Computed values

Q: What does PBEsol on HSE06 geometries give for the Ga_Al-V_N associate in wurtzite aluminium nitride (space group P6_3mc, No. 186) (charge -2, spin 1/2, about Cs symmetry, nucleus: Al with 3 N at 1.94 to 1.96 Å, 2.71 Å from the atom with the most spin, mean of 2 alike)?
A: The quadrupole coupling constant CQ(²⁷Al) is 6.12 MHz and the spin density integrated over the atom's Voronoi cell is 0.176 electrons.